tetragonal V₄Ru₄Ni₅ (I4/m, No. 87), (100)-oriented surface, 4.6 Å thick / r2SCAN+rVV10 / E_surf: 3.28 J/m²
tetragonal RhNi₄ (I4/m, No. 87), (110)-oriented surface, 4.0 Å thick / PBEsol / E_surf: 2.80 J/m²